First-principles data

With DFT (PBEsol), we obtain for Ga2 V2 Y1 [I4/mmm] (remark: without LO-TO splitting) a highest phonon wavenumber at q = 0 (without LO–TO splitting) of 277 cm⁻¹.